NiRu₄Ir₅ intermetallic (space group P4/mmm, no. 123) was studied in r2SCAN meta-GGA, where its mean atomic volume equals 13.6 Å³/atom.
Within r2SCAN+rVV10, C₁₂H₁₂CdN₄O₅S (space group P1̄, no. 2) is found to have a mean atomic volume of 10.7 Å³/atom.